Calculated properties

Within r2SCAN, a (210)-oriented surface of ZrP2 (No. 62) is found to have a surface formation energy of 1.14 J/m².
Within r²SCAN+rVV10, the (110) surface of GeI2Cl2 (C2/c) is found to have a surface formation energy of 0.11 J/m².
A (110)-oriented surface of antiperovskite Sc3AlC was studied in r2SCAN, where its surface formation energy equals 1.86 J/m².
Within r2SCAN, the (013) surface of Y2SeS2 (Pnma) is found to have a surface formation energy of 0.64 J/m².
Within r2SCAN, a (110)-oriented surface of ZnBeO2 (No. 122) is found to have a surface formation energy of 1.32 J/m².
A (110)-oriented surface of K2Sn2S5 (No. 15) was studied in r²SCAN+rVV10, where its surface formation energy equals 0.29 J/m².
A (100)-oriented surface of GeI2Br2 (No. 15) was studied in r²SCAN+rVV10, where its surface formation energy equals 0.10 J/m².
A (001)-oriented surface of Rb2CN2 (No. 12) was studied in r2SCAN, where its surface formation energy equals 0.22 J/m².
The (10-10) surface of Mg2Ga (P-62c) was studied in r2SCAN, where its surface formation energy equals 0.77 J/m².
Within r2SCAN, a (111)-oriented surface of CePd2Al2 (No. 129) is found to have a surface formation energy of 1.38 J/m².
A (110)-oriented surface of n = 2 Ruddlesden–Popper Sr3Ti2O7 was studied in r2SCAN, where its surface formation energy equals 1.08 J/m².
A (10-1)-oriented surface of (HI)(I2) (No. 2) was studied in r²SCAN+rVV10, where its surface formation energy equals 0.14 J/m².